We ran PBEsol on the (11-20) surface of LaLuO3 (space group P63/mmc) (7.6 Å film) and found that its ionisation energy is 4.42 eV.